First-principles data

bromine transfer from adsorbed SiBrI to the Si-terminated HfSi(210) surface (b < c < a setting) to form adsorbed SiI by rev-vdW-DF2 → d_TS(Br-Si), breaking bond 3.18 Å, ν_imag of the transition state (magnitude, slab frozen) 77 cm⁻¹, Q_ads^TS (Bader, net) -0.84 e, ZPE correction to E_a,fwd -0.01 eV